clean ruthenium (0001) versus OH-terminated amorphous Ta2O5 (4.7 OH/nm²), initial uptake of (2,4-dimethylpentadienyl)(ethylcyclopentadienyl)ruthenium with no inhibitor, precursor pressure at the surface 10 Pa / transition-state theory on optB88-vdW//r2SCAN+rVV10 (no better than guessing on published processes) (remark: r2SCAN+rVV10 missed its lab check on sticking probabilities; first steps on ideal surfaces, not a film's selectivity; one patch of a glass that a learned potential made; the limits are for a further step that takes 1 s or no time; the slab has a lower form; this approach missed its lab check on selectivity; uptake on Ru(0001) may be too high; uptake on Ta2O5 may be too low) / log10 uptake-rate ratio, Ru(0001) over Ta2O5, at 150 °C (lower bound) 0.0 / log10 uptake-rate ratio, Ru(0001) over Ta2O5, at 250 °C (lower bound) 2.7 / log10 uptake-rate ratio, Ru(0001) over Ta2O5, at 350 °C (lower bound) 3.0 / upper limit of log10(R_Ru(0001)/R_Ta2O5) for uptake at 150 °C 5.5 / upper limit of log10(R_Ru(0001)/R_Ta2O5) for uptake at 250 °C 6.4 / upper limit of log10(R_Ru(0001)/R_Ta2O5) for uptake at 350 °C 5.3